Computed values

Calculations on Ca₃Zr₂TiN₆ [C2/m] with DFT (PBEsol) yield a bulk modulus of 179 GPa.

Calculations on Ag2Al2Se3Te [C2] with DFT (PBEsol) yield a bulk modulus of 58 GPa.

With DFT (PBEsol), we obtain for HfTiNbN₃ [I4mm] a bulk modulus of 286 GPa.

Calculations on SrAl2S4 [I422] with DFT (PBEsol) yield a bulk modulus of 40 GPa.

Calculations on MoCo₄Al₃ [P4/mmm] with DFT (PBEsol) yield a bulk modulus of 205 GPa.

With DFT (PBEsol), we obtain for B2 CoGa (at 3 GPa) a bulk modulus of 216 GPa.

Calculations on AgAu₂Cu₅ [Cmmm] with DFT (PBEsol) yield a bulk modulus of 163 GPa.

With DFT (PBEsol), we obtain for In₂Ga₅P₇ [R3m] a bulk modulus of 78 GPa.

With SevenNet-l3i5 (machine-learned potential), we obtain for Zr₂NbMoC₃ [R3m] a bulk modulus of 192 GPa.

With hybrid DFT (HSE06), we obtain for MgWRh2 [P4/mmm] a bulk modulus of 186 GPa.

With DFT (r2SCAN), we obtain for VWN₂ [Pmm2] a bulk modulus of 372 GPa.

With DFT (PBEsol), we obtain for B₆AsP₃Sb₂ [P1] a bulk modulus of 140 GPa.

With DFT (PBEsol), we obtain for V₄InSnC₂ [P6̄m2] a bulk modulus of 170 GPa.

Calculations on B₃AlN₃As [Pm] with MACE-MPA-0 (machine-learned potential) (remark: doubtful: it relaxed to a cell whose proportions differ from the given one's by over 8%) yield a bulk modulus of 118 GPa.

Calculations on MgZn₂P₂ [P3̄m1] with SevenNet-l3i5 (machine-learned potential) yield a bulk modulus of 71 GPa.

With hybrid DFT (HSE06), we obtain for VB₄ [Immm] a bulk modulus of 276 GPa.

With PET-OMAD-S (machine-learned potential), we obtain for V₂PdSi₂ [Immm] a bulk modulus of 180 GPa.

Calculations on Ba3CuN2O [P4/mmm] with DFT (LDA) yield a bulk modulus of 81 GPa.

Calculations on Cs2AcLaS4 [P2/m] with DFT (PBEsol) yield a bulk modulus of 39 GPa.

Calculations on HfPtSi [Pnma] with DFT (r2SCAN) yield a bulk modulus of 208 GPa.

Calculations on RuCuAl [P-3m1] with SevenNet-0 (machine-learned potential) yield a bulk modulus of 170 GPa.

Calculations on Ga4PAsSb2 [I-4] with PET-MAD-S 1.6 (machine-learned potential) yield a bulk modulus of 59 GPa.

With MACE-MPA-0+D3(BJ) (machine-learned potential), we obtain for AgAlSnTe₃S [P1] a bulk modulus of 30 GPa.

Calculations on monoclinic AlNbO₄ with DFT (PBEsol) yield a bulk modulus of 187 GPa.

With DFT (LDA), we obtain for MgTa₃C [Pm3̄m] a bulk modulus of 207 GPa.

With hybrid DFT (HSE06), we obtain for Nb₆MoSn [Pm3̄] a bulk modulus of 194 GPa.

With PET-OMat-S (machine-learned potential), we obtain for MnCr2Se4 [P-1] (remark: doubtful) a bulk modulus of 54 GPa.

With DFT (PBEsol), we obtain for Ga₅P₄As [R3m] a bulk modulus of 82 GPa.

Calculations on Zr₃WSi₂ [Fmm2] with hybrid DFT (HSE06) yield a bulk modulus of 166 GPa.

With HSEsol, we obtain for Mg₃Sc₃Zn₂Al [P6̄2m] a bulk modulus of 65 GPa.

Calculations on Na3TaSe2Po2 [Fmm2] with DFT (PBEsol) yield a bulk modulus of 19 GPa.

With PET-OMAD-S (machine-learned potential), we obtain for KNaAg₂Se₂ [P3̄m1] a bulk modulus of 32 GPa.